Computed values

Calculations on CH3CH2C* → CH3CHC* + H* on Mo(321) with harmonic transition-state theory on RPBE//rev-vdW-DF2 yield a log10 k_fwd (s⁻¹) at 200 °C of 11.1, a log10 k_fwd (s⁻¹) at 300 °C of 11.4, a log10 k_fwd (s⁻¹) at 400 °C of 11.7 and a log10 of the reverse rate coefficient in s⁻¹ per surface site at 300 °C, for unit coverages of the reacting species of 7.1.

Calculations on the reaction Ru(dmpd)2* + H* → Ru(dmpd)* + Hdmpd* on Ru(0001) precovered with 10.1 H per nm² (1.59 nm² cell, Hdmpd: 2,4-dimethyl-1,3-pentadiene, dmpd: 2,4-dimethylpentadienyl) with harmonic transition-state theory on RPBE//rev-vdW-DF2 (remark: the search may have missed a lower arrangement of the layer; the path may rise further; the barrier may be too low, as DFT didn't follow the whole path; a lower path may have been missed; only an estimate, as no saddle converged; may be too fast, as any rise to the separated fragments isn't counted) yield a log10 of the forward reaction rate per site in s⁻¹ at unit coverages and 200 °C of -0.7, a log10 of the forward reaction rate per site in s⁻¹ at unit coverages and 300 °C of 1.9 and a log10 of the forward reaction rate per site in s⁻¹ at unit coverages and 400 °C of 3.7.